Simulation summary

- NdCu2Si2(103) surface in I4/mmm, no. 139: DFT-r2SCAN specific surface energy 1.35 J m⁻²